Calculated properties

According to transition-state theory on rev-vdW-DF2//r²SCAN+rVV10, MoCl5 adsorbed on a full inhibitor layer of trimethoxy(phenyl)silane (bound by SiPh(OMe)3 + H* → SiC8H11O2* + CH4O; 2.1 per nm²) on amorphous SiO₂ with 4.1 OH per 100 Å² of surface (surface cell area 1.45 nm²) (remark: not checked against measurements; one patch of a glass that a learned potential made; the slab has a lower form; with estimated vibrations) has a log10 k_des (k_des in s⁻¹) for desorption of the intact molecule at 250 °C of 12.4.

At the transition-state theory on optB88-vdW//r²SCAN+rVV10 level, tricarbonyl(1,3-cyclohexadiene)ruthenium adsorbed on a full inhibitor layer of butanal (bound by butanal → C4H7O* + ½ H2; 3.8 per nm²), less one molecule per cell, on bare ruthenium(0001) (surface cell area 1.57 nm²) (remark: not checked against measurements; it binds more strongly between the inhibitors; the inhibitors move aside, over an unknown barrier; with estimated vibrations) shows a log10 k_des (k_des in s⁻¹) for desorption of the intact molecule at 150 °C of 10.1 and a log10 k_des (k_des in s⁻¹) for desorption of the intact molecule at 250 °C of 12.2.

At the transition-state theory on r²SCAN+rVV10 level, H2 adsorbed on N-bound WCl₄ fragment from the reaction of WCl₅ with surface N-H (byproduct HCl) on amorphous Si₃N₄ having 4.3 NH₂ and 4.3 NH per nm² (surface cell area 1.16 nm²) (remark: not checked against measurements; one patch of a glass that a learned potential made; the slab has a lower form) shows a log10 k_des (k_des in s⁻¹) for desorption of the intact molecule at 450 °C of 13.1.

At the transition-state theory on r²SCAN+rVV10 level, tricarbonyl(trimethylenemethane)ruthenium adsorbed on a full inhibitor layer of acetic acid (bound by AcOH + OH* → C2H3O2* + H2O; 6.7 per nm²), less one molecule per cell, on amorphous HfO₂ with 6.7 OH per 100 Å² of surface (surface cell area 1.19 nm²) (remark: not checked against measurements; one patch of a glass that a learned potential made; with estimated vibrations) shows a log10 k_des (k_des in s⁻¹) for desorption of the intact molecule at 150 °C of 12.7.

According to transition-state theory on r²SCAN+rVV10, tetrakis(dimethylamido)hafnium adsorbed on a full inhibitor layer of trichloro(propyl)silane (bound by Si(nPr)Cl3 → SiC3H7Cl2* + Cl*; 2.0 per nm²) on bare copper(111) (surface cell area 1.48 nm²) (remark: not checked against measurements; with estimated vibrations) has a log10 k_des (k_des in s⁻¹) for desorption of the intact molecule at 150 °C of 11.6.

At the transition-state theory on r²SCAN+rVV10 level, Mo(CO)6 adsorbed on a full inhibitor layer of 1-octanethiol (bound by OctSH → C8H17S* + ½ H2; 5.9 per nm²), less one molecule per cell, on bare molybdenum(110) (surface cell area 1.54 nm²) (remark: not checked against measurements; the reference layer relaxed to a lower form; with estimated vibrations) shows a log10 k_des (k_des in s⁻¹) for desorption of the intact molecule at 150 °C of 12.6.

According to transition-state theory on optB88-vdW//r²SCAN+rVV10, HfCl4 adsorbed on a full inhibitor layer of butanal (bound by butanal → C4H7O* + ½ H2; 5.6 per nm²) on bare TiN(100) (1.78 nm² cell) (remark: not checked against measurements; with estimated vibrations) has a log10 k_des (k_des in s⁻¹) for desorption of the intact molecule at 150 °C of 10.9, a log10 k_des (k_des in s⁻¹) for desorption of the intact molecule at 250 °C of 12.0 and a log10 k_des (k_des in s⁻¹) for desorption of the intact molecule at 350 °C of 12.7.

At the transition-state theory on HSE06-D3(BJ)//r²SCAN+rVV10 level, MoCl5 adsorbed on a full inhibitor layer of butanoic acid (bound by nPrCOOH + OH* → C4H7O2* + H2O; 4.5 per nm²) on amorphous Al2O3 with 7.2 OH per nm² (1.11 nm² cell) (remark: not checked against measurements; one patch of a glass that a learned potential made; the slab has a lower form; with estimated vibrations) shows a log10 k_des (k_des in s⁻¹) for desorption of the intact molecule at 250 °C of 12.3.

At the transition-state theory on optB88-vdW//r²SCAN+rVV10 level, Mo(CO)6 adsorbed on a full inhibitor layer of methanesulfonic acid (bound by MeSO3H → CH3SO3* + ½ H2; 6.1 per nm²), less one molecule per cell, on bare tungsten(110) (surface cell area 1.48 nm²) (remark: not checked against measurements; the reference layer relaxed to a lower form; with estimated vibrations) shows a log10 k_des (k_des in s⁻¹) for desorption of the intact molecule at 150 °C of 11.4, a log10 k_des (k_des in s⁻¹) for desorption of the intact molecule at 250 °C of 12.4 and a log10 k_des (k_des in s⁻¹) for desorption of the intact molecule at 350 °C of 13.0.

According to transition-state theory on HSE06-D3(BJ)//r²SCAN+rVV10, (tert-butyl)phosphine adsorbed on H/Si(110) (1 H on each first-layer Si) (surface cell area 1.25 nm²) (remark: not checked against measurements) has a log10 k_des (k_des in s⁻¹) for desorption of the intact molecule at 150 °C of 12.5.